DFT results

Task: estimate the MACE-MPA-0 (machine-learned potential) result for tetragonal Nb7Mo (space group I4/mmm, #139).
Answer: formation energy -0.03 eV per atom

Task: estimate the hybrid DFT (HSE06) result for tetragonal La8Sn5P (space group I-4, #82).
Answer: density of states within about 0.4 eV of the Fermi level 0.555 states/eV per atom

Task: estimate the PET-OMAD-S (machine-learned potential) result for trigonal Ag3ZnAl6 (space group P-3m1, #164).
Answer: formation energy -0.04 eV per atom

Q: What does hybrid DFT (HSE06) give for neutral V_Sn (8-fold site) in monoclinic ordered Cs0.5Rb1.5CdSn (space group Pm, #6) (32-atom cell)?
A: The largest spin moment on one atom is 0.000 μB.

Task: estimate the DFT-PBEsol result for the (110) surface of DyCd (space group Pm-3m) (7.9 Å film).
Answer: density of states within about 0.2 eV of the Fermi level 4.266 states/eV per atom, spin polarisation near the Fermi level -74.43 % and largest spin moment on one atom 4.611 μB

Q: What does SevenNet-0 (machine-learned potential) give for tetragonal La6Sn3O2 (space group I4/mmm, #139) (remark: without LO-TO splitting)?
A: The highest zone-center phonon frequency is 216 cm⁻¹.

Q: What does hybrid DFT (HSE06) give for Li_Pd in orthorhombic ordered NbPd2In0.5Ga0.5 (space group Pmmm, #47) (1 in 16) (remark: doubtful: it includes the strain energy of another functional's geometry)?
A: The substitution energy is 1.10 eV.

Q: What does DFT-PBEsol give for neutral V_Si (site 3 of 5) in monoclinic ordered Ge0.6875Si0.3125 (space group Cm, #8) (48-atom cell)?
A: The theoretical gap between filled and empty levels is 0.000 eV.

Task: estimate the DFT (r2SCAN) result for Ge_Al in tetragonal Al2SiTe (space group I-42d, #122) (1 in 16) (remark: doubtful).
Answer: net spin moment of the cell 0.333 μB and largest spin moment on one atom 0.063 μB

Q: What does PBEsol+DMFT give for Pb substituting for Sr in BaSrMnO4 (space group I4mm) (1 in 4)?
A: The largest lasting moment of a d shell in the paramagnet is 2.956 μB and the largest instantaneous moment of a d shell is 3.157 μB.

Q: What does hybrid DFT (HSE06) give for rhombohedral Ti2Mo5 (space group R-3m, #166)?
A: The theoretical band gap is 0.00 eV.

Q: What does MACE-MPA-0 (machine-learned potential) give for tetragonal Nb4VMn5 (space group P4/mmm, #123)?
A: The formation energy is -0.16 eV per atom.

Q: What does DFT (r2SCAN) give for a cubic Fe2Rh6B(111) slab (space group Fm-3m, #225) (8.9 Å film)?
A: The density of states within about 0.2 eV of the Fermi level is 0.758 states/eV per atom, the spin polarisation near the Fermi level is -1.00 % and the largest spin moment on one atom is 3.590 μB.

Task: estimate the HSE12s result for a tetragonal Cu5Zn2Al(100) slab (space group I4/mmm, #139) (5.6 Å film) (remark: doubtful).
Answer: density of states within about 0.2 eV of the Fermi level 0.245 states/eV per atom

Q: What does hybrid DFT (HSE06) give for orthorhombic AgBiSnS4 (space group Imma, #74)?
A: The theoretical widest gap near the Fermi level is 0.842 eV and the theoretical gap between filled and empty levels is 0.842 eV.

Task: estimate the HISS result for an orthorhombic MoAl2(001) slab (space group Cmcm, #63) (5.5 Å film) (remark: doubtful: it includes the strain energy of another functional's geometry).
Answer: surface energy 2.61 J/m²